2H-SiC, (11-20) face, H-capped slab of thickness 4.6 Å by DFT-PBEsol → calculated E<sub>g</sub>^dir 3.525 eV [measured: bulk SiC (cubic, F-43m): smallest direct gap = 6.0 eV (300 K)]
W2Mo5 [C2/m], (001) surface, 15.7 Å film by EAM (force field) → specific surface energy 2.57 J/m^2
ordered Hg<sub>0.4</sub>Zn<sub>0.6</sub>S, (11-20)-cut slab, ≈8-Å-thick layer with the outermost S substituted by Se, indices in the ordered crystal's lattice basis by DFT-PBEsol → calculated E<sub>g</sub>^dir 1.472 eV
alpha-GeS, two-dimensional structure, 3 monolayers by DFT (LDA) (remark: doubtful) → reciprocal of the direction-averaged inverse hole effective mass 2.031 mₑ
AuSn<sub>2</sub> [Fm-3m, cubic], (111) face, 15.4-Å-thick slab by DFT (LDA) (remark: doubtful: it includes the strain energy of another functional's geometry) → specific surface energy 0.57 J/m^2
YTaO<sub>4</sub> [P2<sub>1</sub>, monoclinic], (100) face, 5.2-Å-thick slab by RPBE (remark: doubtful: it includes the strain energy of another functional's geometry) → specific surface energy 0.84 J/m^2
NaNO<sub>2</sub> [Imm2, orthorhombic], (010) face, 8.1-Å-thick slab by DFT-r2SCAN → EA 4.40 eV
LiScTe<sub>2</sub> [R3m, rhombohedral] by SevenNet-0 (machine-learned potential) → atomic volume 34.1 Å³ per atom
Pd [Fm-3m, cubic] by WC (remark: doubtful) → DOS near E<sub>F</sub> (about ±0.4 eV) 1.620 states/eV per atom
PdAu<sub>2</sub> [Cmcm, orthorhombic], (001) face, 10.3-Å-thick slab by DFT-PBE → specific surface energy 1.16 J/m^2
ilmenite KSbO<sub>3</sub>, (11-20) face, 8.2-Å-thick slab by DFT-PBEsol (remark: doubtful: it includes the strain energy of another functional's geometry) → specific surface energy 0.74 J/m^2
CoNiSi<sub>4</sub> [C2/m, monoclinic], (100) face, 18.5-Å-thick slab by DFT-PBEsol → WF 4.96 eV